First-principles data

Formula  Space group  System  Method  Result
Ti2TaRh6Pt3  Pmm2, orthorhombic  constrained to the Ti2TaCo6Pt3 lattice  DFT-LDA  nearest-neighbor distance averaged over all atoms 2.549 Å; ⟨d⟩ from the Rh site to its 12 NNs 2.575 Å
PtSSe  P-6m2, hexagonal  -  DFT-LDA  theoretical E_gap 0.00 eV